Crystal  Symmetry  Case  Theory  Remark  Result
zinc-blende GaAs  F-43m  As on Ga's site next to a vacancy of Ga, charge -2, spin 1/2, about Cs symmetry, nucleus: Ga with 4 As at 2.45 to 2.46 Å, 6.11 Å from the atom with the most spin, mean of 2 alike  PBEsol on HSE06 geometries  the isotropic part lacks core polarization  A_iso(⁶⁹Ga) 68.5 MHz; dipolar hyperfine coupling T(⁶⁹Ga) (A∥ = A_iso + 2T) 1.49 MHz
surface reaction N(CH3)2(a) → CH3NCH2(a) + H(a) on the Si termination of NbSi2(10-12) in the presence of 13.7 preadsorbed Si atoms per nm²  -  1.53 nm² cell  optB88-vdW//rev-vdW-DF2  the same calculation in rev-vdW-DF2 missed its lab check on clean surfaces' barriers; the layer has a lower arrangement that the search missed; the surface itself rearranges  coverage-induced shift of the transition-state energy from its clean-surface value, both relative to the gas phase -0.09 eV
monoclinic gallium sesquioxide  -  defect pair of an Al atom occupying a Ga lattice site and a Mg atom occupying a Ga lattice site, in its lowest form at each charge  r²SCAN  not checked against measurements  lowest eigenvalue of the elastic dipole tensor in charge state -1, with the Fermi level at the VBM (positive for lattice expansion) -0.8 eV; elastic dipole tensor, middle principal component, q = -1, EF at VBM, positive if the defect expands the lattice -0.3 eV; elastic dipole tensor, max. principal value (q = -1, EF at VBM, > 0 for expansion) 0.1 eV
clean (-111) surface of HfO2 in the monoclinic phase  -  band of the skeletal bend at Si bonded to two C, N and O (mixed with the antisymmetric Hf-O stretch of O bonded to two Hf and Si; the higher in wavenumber of 2 such; one mode per cell) at the reacting site after the step SiMe2(NMe2)2 → SiMe2(NMe2)* + NMe2*, 1.3 nm² cell  r2SCAN+rVV10  the product may have lower forms; less sure, as it couples to atoms that were held  contrib. of named motion to band 43 %
clean (10-10) surface of wurtzite ZnO  -  N atom (in C9H17N2Zr; bonded to 2 C and Zr, and to Zn of the surface; one of 2 alike) of the adsorbed product of the step ZrCp(NMe2)3 → Zr(C5H5)(NMe2)2* + NMe2*, coverage 0.75 per nm²  HSE06 ΔSCF on r2SCAN+rVV10 geometries  its lab check passed, but had no case like this; the product may have lower forms  binding energy Eb of the nitrogen 1s level with respect to the vacuum level of the surface without adsorbates (calibrated to one measured line) 403.68 eV
α-aluminum(III) oxide  R-3c  Mn atom occupying an Al lattice site, charge 0, spin 2, about C1 symmetry, nucleus: O with 3 Al at 1.83 to 1.95 Å and 1 Mn at 1.97 Å, 1.97 Å from the atom with the most spin  HSE  -  isotropic part of the ¹⁷O hyperfine tensor -10.5 MHz; ¹⁷O anisotropic HFCC A_aniso (A∥ = A_iso + 2A_aniso) -1.38 MHz; ¹⁷O CQ 2.23 MHz; EFG asymmetry (Vxx − Vyy)/Vzz 0.60; local spin population from Voronoi analysis 0.072 electrons; s contribution to the site's PAW-sphere spin magnetisation 0.005 electrons
the reaction MoO2I2* + Al* → MoO2I* + AlI* on Mo(110) precovered with 14.3 Al per nm²  -  1.12 nm² cell  r2SCAN+rVV10//rev-vdW-DF2  the same calculation in rev-vdW-DF2 missed its lab check on clean surfaces' barriers; it may split as it lands; only an estimate, as no saddle converged  activation barrier with respect to the separately adsorbed reactants 0.81 eV
amorphous In-Ga-Zn oxide (In:Ga:Zn = 1:4:1)  -  12 Zn atoms, defect-free, quenched sample 8  r2SCAN with semicore states  such values missed their lab check; a learned potential made the glass  mean absolute ⁶⁷Zn quadrupolar coupling constant C_Q over all sites 25.3 MHz; ⟨abs(C_Q)⟩ of ⁶⁷Zn over the 8 sites with 4 Zn–O bonds each 24.2 MHz; ⟨abs(C_Q)⟩ of ⁶⁷Zn over the 4 sites with 5 Zn–O bonds each 27.5 MHz